Calculated properties

formula	space group	system	method	remark	result
diamond-cubic Ge	Fd-3m	C on Ge's site next to N on Ge's site, at the measured lattice, charge -2, spin 1/2, about C1 symmetry, nucleus: C with 1 N at 1.24 Å and 2 Ge at 2.05 to 2.10 Å, part of the defect, 4.3 Å from the atom with the most spin	HSE	probably depends on the cell's size	A_iso(¹³C) 2.04 MHz; dipolar part of the ¹³C hyperfine interaction, (A∥ − A_iso)/2 -0.16 MHz; atomic spin population (Voronoi partitioning) 0.003 electrons; integrated p spin density inside the atomic PAW sphere 0.001 electrons
a-SiO2 (1.4 free OH nm⁻²)	-	etch step (*O)3SiF + HF(g) → (*O)2SiF2 + *OH (HF breaking the Si-O back bond, with a neighbouring group of the surface as the proton's relay), at the Si atom initially bonded to one F (1.58 Å) and three O (1.62, 1.64, 1.66 Å), 1.62 Å bond cleaved, 1.45 nm² surface cell	HSE06-D3(BJ)//r2SCAN+rVV10	not checked against measurements; one patch of a glass that a learned potential made; one site of one small amorphous model; the surface is metastable, as it has a lower form	relative energy of the product at the best site found (separated reactants as zero) -1.93 eV
freestanding (001)-oriented Hf0.5Zr0.5O2 thin film 6 cation layers thick, cut from the ferroelectric orthorhombic Pca2_1 phase	-	polar axis c, Hf and Zr in alternate planes, 1×2 cell, with 2 × (OH⁻ added on the positive face and H⁺ added on the negative face), doped with 2 N for O and 1 O vacancy per 53 Å² cell, dopants in the middle layers	r2SCAN+rVV10	not checked against measurements; includes the doped film's leaving its phase	mean change on doping in the bond vectors of cation layer 1, counted from the polarization's positive face 0.29 Å; mean change on doping in the bond vectors of cation layer 2, counted from the polarization's positive face 0.30 Å; mean change on doping in the bond vectors of cation layer 3, counted from the polarization's positive face 0.31 Å; mean change on doping in the bond vectors of cation layer 4, counted from the polarization's positive face 0.40 Å; mean change on doping in the bond vectors of cation layer 5, counted from the polarization's positive face 0.62 Å; mean change on doping in the bond vectors of cation layer 6, counted from the polarization's positive face 0.60 Å
amorphous GaZnO_x (Ga/Zn = 5/1)	-	O atom (bonded to 3 Ga; 3.35 Å from the defect) at interstitial H (charge -1; as a hydroxyl; nearest metals Ga at 2.3 Å, Ga at 2.3 Å, Zn at 3.0 Å, Ga at 3.0 Å and Ga at 3.1 Å)	r²SCAN	such values missed their lab check; a learned potential made the glass; the structure isn't a minimum in HSE06; metals trap two of the electrons	C_Q(¹⁷O) 5.07 MHz; EFG asymmetry parameter η 0.61
the aqueous cleavage of the Si-Ge bond of Si(GeH3)3-GeH3 (a cluster model of SiGe) by HF with H3O⁺	-	3 further explicit waters, etchant at 1 mol/L, its parts already together, direct path with no adduct	PBE0-D3(BJ)/SMD//B3LYP-D4	this method missed its lab check; ωB97M-V's barriers for Ge and SiGe are far above those from measured etch rates	ΔG‡ at 25 °C (maximum rise in G from the reactants or any prior minimum) 155.1 kJ/mol; per-bond log10 TST rate (rate in s⁻¹) for 1 M preassociated etchant at T = 25 °C -14.4
loss of one H atom from adsorbed MoO(OH)Cl2 to the surface, forming MoO2Cl2* and H*, on Si-terminated Mo5Si3(110)	-	-	harmonic transition-state theory on optB88-vdW//rev-vdW-DF2	the same calculation in rev-vdW-DF2 missed its lab check on barriers	log10(k_rev/s⁻¹) at 300 °C, per site at unit coverages 3.6
ordered In0.5Al0.5P	P-4m2	K incorporated on the In sublattice	DD-RSH-CAM	-	zero-phonon transition energy for hole capture by the q = -2 defect 1.30 eV; dFC (hole capture, initial charge state -2) 0.33 eV; average phonon energy for hole capture in charge state -2 25 meV; S (Huang–Rhys, lower bound) for h⁺ capture at q = -2 13.1; ΔEb (classical, nonradiative hole capture, q = -2) 0.71 eV; emission peak energy for radiative hole capture in charge state -2 0.97 eV
amorphous InGaZnO4 with 6.9 OH per nm²	-	reaction O-H* + InCp → O-In* + CpH (first ligand exchange), 1.16 nm² cell	transition-state theory on rev-vdW-DF2//r2SCAN+rVV10	r2SCAN+rVV10 missed its lab check on barriers; a higher saddle may lie on the way; one patch of a glass that a learned potential made	log10(r/s⁻¹) per free site from the gas at 1 Torr and 200 °C 4.4; log10(r/s⁻¹) per free site from the gas at 1 Torr and 300 °C 3.9; log10(r/s⁻¹) per free site from the gas at 1 Torr and 400 °C 3.6; decadic logarithm of the unimolecular rate constant (s⁻¹) for reaction of the adsorbed complex at 100 °C 7.3; decadic logarithm of the unimolecular rate constant (s⁻¹) for reaction of the adsorbed complex at 200 °C 8.5; decadic logarithm of the unimolecular rate constant (s⁻¹) for reaction of the adsorbed complex at 300 °C 9.4
an adlayer of CN on Al/Ru-terminated RuAl(110)	-	1.01 nm² cell	r2SCAN+rVV10//rev-vdW-DF2	not checked against measurements; the slab's lower magnetic state isn't used	mean formation energy per adsorbate at 10.9 per nm², referenced to CH4(g), NH3(g) and H2(g) 2.75 eV; mean formation energy per adsorbate at 11.8 per nm², referenced to CH4(g), NH3(g) and H2(g) 2.95 eV
bare α-Al2O3(1-102)	-	ordered monolayer of the phosphonic acid C10H6F17O3P (R-PO(OH)2 → RPO3H* + H*, R = 1H,1H,2H,2H-perfluorodecyl, H* on a surface anion), 3.08 molecules per nm², 3 per cell	optB88-vdW on rev-vdW-DF2 geometries	this kind of calculation missed its lab check; such changes were mostly too negative; protons moved, so the layer isn't quite the equation's product	work function shift relative to the uncoated surface, from the vacuum potential step in the absence of band bending 0.71 eV
rocksalt MgO/ZnO (001) superlattice	-	2:2 cation layers per repeat, no external stress	GGA-PBEsol	not checked against measurements	energy with respect to 0.5 rock-salt MgO + 0.5 wurtzite ZnO 107.1 meV per formula unit
gallium(III) nitride	-	Li incorporated on the Ga sublattice next to O incorporated on the N sublattice, charge 0, spin 1/2, about Cs symmetry, nucleus: Ga with 4 N at 1.94 to 1.95 Å, 4.38 Å from the atom with the most spin, mean of 2 alike	r2SCAN on HSE06 geometries	-	⁶⁹Ga quadrupole coupling constant 1.69 MHz; atomic spin population (Voronoi partitioning) 0.001 electrons
amorphous mixed oxide of indium, gallium and zinc in the atomic proportions 1:1:4	-	H atom (neighbours Zn at 1.68 Å (which has 4 O), In at 1.89 Å (4 O); nearest O at 2.62 and 2.65 Å) at an O vacancy holding two H (charge 0; as two H on metals; the missing O was bonded to 2 In and 2 Zn; nearest metals In at 2.0 Å, Zn at 2.1 Å, Zn at 2.2 Å, In at 2.9 Å and Ga at 3.1 Å)	LAK on r2SCAN geometries	such values missed their lab check, which had only other elements; a learned potential made the glass	nuclear quadrupole coupling constant C_Q of ²H 0.063 MHz; EFG asymmetry parameter η 0.40
zirconium trialuminide	I4/mmm	free-standing 1.15 nm diameter [100] nanowire, D0₂₃-type, 24 atoms per period along the axis, Al18Zr6, T = 300 K, I ∥ wire axis	RPBE on rescaled r2SCAN geometries	not checked against measurements; functionals differ widely on its moments	ballistic conductance 3.44 G₀; ballistic electrical conductance divided by cross-section area 0.252 ×10¹⁵ S/m²; area-normalized ballistic conductance relative to bulk 0.590; σ/σ_bulk (same constant τ) 0.214; G↑/(G↑ + G↓) in the ballistic limit (↑ = majority spin) 52 %
the reactant complex of the gas-phase ligand exchange TiHBr3 + BH3 → TiH2Br2 + BH2Br	-	singlet	ωB97X-D3(BJ)	-	r_Ti–Br (bond cleaved in the reaction) 2.31 Å; bond order (Mayer) of the Ti–Br bond broken on going from reactants to products 1.25; r_B–H (bond cleaved in the reaction) 1.26 Å; bond order (Mayer) of the B–H bond broken on going from reactants to products 0.66; r_Ti–H (bond formed during the reaction) 1.93 Å; titanium-hydrogen bond order from Mayer analysis for the bond that the reaction forms 0.30
amorphous InGaO_x (In/Ga = 2/1)	-	O atom (bonded to 2 In and 2 Ga; 2.32 Å from the defect) at an O vacancy (charge +2; the missing O was bonded to 3 In; nearest metals In at 2.3 Å, In at 2.6 Å, Ga at 2.9 Å, In at 3.3 Å and Ga at 3.4 Å)	LAK on r2SCAN geometries	such values missed their lab check; a learned potential made the glass	C_Q(¹⁷O) 2.81 MHz
clean Ru(0001) + 1.3 O/nm²	-	recoil ejection of Ru from the surface, kick along the outward normal to Ru, 9 Ru-Ru and 1 Ru-O bonds to the surface, 1.09 Å below the highest atom, 0.76 nm² cell at 0 K	RPBE on r2SCAN geometries	the same calculation in r2SCAN missed its lab check on differences between elements' cohesive energies	rigid dissociation energy for loss of neutral Ru (no atoms relaxed) 7.64 eV
amorphous GaZnO_x (Ga/Zn = 2/1)	-	O atom (bonded to 3 Ga; 3.43 Å from the defect) at an O vacancy (charge 0; the missing O was bonded to 2 Ga and 1 Zn; nearest metals Ga at 1.4 Å, Zn at 1.7 Å, Ga at 1.8 Å, Zn at 3.3 Å and Ga at 3.5 Å)	r²SCAN	such values missed their lab check; a learned potential made the glass	C_Q(¹⁷O) 5.77 MHz; EFG asymmetry parameter η 0.39
NH3* decomposition to NH2* and H* on the (211) face of rhodium carrying 1.7 acetylacetonate groups per square nanometer	-	1.78 nm² cell, acac: acetylacetonate	harmonic transition-state theory on rev-vdW-DF2	this method missed its lab check on clean surfaces' barriers	log10 of the forward rate coefficient in s⁻¹ at 200 °C 2.8; log10 of the forward rate coefficient in s⁻¹ at 300 °C 4.5; log10 of the forward rate coefficient in s⁻¹ at 400 °C 5.8; log10(k_rev/s⁻¹) at 300 °C, per site at unit coverages 2.3
Gd-doped orthorhombic Pbcn HfO2 with 6.25% of cation sites doped and charge-compensating O vacancies on 1.56% of O sites	-	coherent with the (001) plane of the polar phase at -3% biaxial strain, in its own most stable orientation, one SQS supercell (Hf30Gd2O63)	r2SCAN+rVV10	not checked against measurements; 4f levels left out	theoretical band gap Eg (counting any defect levels) 3.7 eV
gallium(III) antimonide	-	interstitial Fe atom	r2SCAN+rVV10 with HSE06 band edges	an unsure finite-size correction; a lower state may be missing; spin-orbit coupling matters here, and is left out; less sure for a partly filled d or f shell	ε(1+/0) − Ev 0.71 eV; Ec − ε(1+/0) 0.17 eV
a-Si3N4 with 4.3 NH2/nm² and 4.3 NH/nm²	-	etch step (*N)2SiF2 + HCl(g) → (*N)SiClF2 + *NH (HCl breaking the Si-N back bond; once the site has reacted with 1 HF), Si site with initial bond lengths Si-F 1.59, 1.60 Å and Si-N 1.71, 1.73 Å, breaking the 1.71 Å bond, 1.16 nm² cell	rev-vdW-DF2//r2SCAN+rVV10	not checked against measurements; its edge-sharing tetrahedra may be unusually reactive; one patch of a glass that a learned potential made; one site of one small amorphous model; the surface is metastable, as it has a lower form	product energy minus the sum of the isolated reactant energies -0.26 eV
TiAl	P4/mmm	L10 structure, in shear on (001) along [110], other stresses relaxed	r²SCAN	run without spin, though a magnetic state lies lower at the highest stress	effective elastic constant of the slowest sound wave at shear strain γ = 14% 16.8 GPa; effective elastic constant of the slowest sound wave at shear strain γ = 17.5% 6.2 GPa
a single Sb adatom on monolayer 1T-ZrS2	-	-	r2SCAN+rVV10	may depend on the cell and k-mesh	closest S separation at the diffusion saddle point (lowest-barrier hop) 2.42 Å; adatom z coordinate at the saddle point of the easiest hop, with the clean surface's topmost atom at z = 0 2.14 Å; Bader charge at the transition state for the most favourable hop 0.54 e; size of the adatom's Hirshfeld spin moment at the activated state of the easiest hop 1.48 μB